Compound, Space group, System, Method, Remark, Surface energy [J/m2]
Nb2MnPd, P4/mmm, "(110) surface, 6.1 Å film", BLYP, doubtful: it includes the strain energy of another functional's geometry, 1.5
K2TlBr3 (potassium thallium bromide), #71, "(100) slab, 9.3 Å film", HSE06 hybrid DFT, -, 0.2
LiC2HO2(010) surface, #2, 9.4 Å film, DFT-LDA, doubtful: it includes the strain energy of another functional's geometry, 0.3
Sc6Ir5Pt intermetallic, #65, "(010) slab, 6.6 Å film", mBEEF, doubtful: it includes the strain energy of another functional's geometry, 2.0
Co2Ni intermetallic, #139, "(110) slab, 3.4 Å film", MEAM (force field), -, 1.9
SnSeTe(110) surface, #62, 7.8 Å film, r2SCAN meta-GGA, doubtful: it includes the strain energy of another functional's geometry, 0.2
Mg5HfAg4 intermetallic, #123, "(110) slab, 4.5 Å film", PET-OMAD-S (machine-learned potential), -, 1.0
Mg2Cd3Se3Te2(11-20) surface, #160, 6.6 Å film, HISS, doubtful: it includes the strain energy of another functional's geometry, 0.4